Simulation summary

With GGA-PBE, we obtain for Sr₂GaSbO₆ (P4/mmm, no. 123) (in the unit cell of Ba₂GaSbO₆) a B_0 of 98 GPa.

Calculations on CoSi (Pmmn, no. 59) with MS2 yield a magnetic moment of 0.31 μ_B/atom.

With GGA-PBEsol, we obtain for MgZn₄O₅ (C2/m, no. 12) a lowest zone-center optical phonon frequency (negative if imaginary) of 122.2 cm^-1, a mean high-frequency relative permittivity of 4.914 and a n_avg (long-wavelength limit, mean over directions) of 2.217.

Calculations on a freestanding sheet of V₂CO₂ with PBE+SOC yield a work function Φ of 6.57 eV.

With DFT-LDA, we obtain for Mg₃Sb₂ (P3̄m1, no. 164) (under uniaxial strain of +0.8% in the [0001] direction) an elastic strain energy of 0.375 meV per atom and a uniaxial stress (tension positive) of 0.612 GPa.

With GGA-PBE, we obtain for MgZnSe₂ (R3̄m, no. 166) a cell parameter a of 3.850 Å, a lattice parameter c of 18.84 Å, a density ρ of 5.100 g/cc, an average nearest-neighbor distance of 2.707 Å and a minimum distance from Zn to any other atom of 2.693 Å.

With GGA-PBEsol, we obtain for MnFePd₃Ni₃ (P4̄m2, no. 115) ((001) biaxial strain, ε = -2%) a strain component in the direction normal to (001) of 2.258 %.

With RPBE+D3, we obtain for Na₂Zn₂CSe (P4mm, no. 99) a calculated electronic band gap of 0.66 eV.

Calculations on GeSi₂O₆ (C2/c, no. 15) with rigid-ion Morse (force field) yield a volume of 11.0 Å^3/atom.

With DFT-LDA, we obtain for Mo₂CoNiSi₂ (R3̄m, no. 166) (under uniaxial strain of +1.5% in the [112̄0] direction) a DOS near E_F (about ±0.2 eV) of 0.659 states/eV per atom.

With HSE, we obtain for Sn₅Si₃ (P4̄3m, no. 215) a calculated E_g^dir of 0.341 eV.

With SevenNet-0+D3(BJ) (machine-learned potential), we obtain for BaSr2MgGe2O8 (P-3m1) (on the lattice of BaSr2MgSi2O8) (remark: without LO-TO splitting) a highest-frequency Γ mode without LO–TO splitting of 855 cm^-1.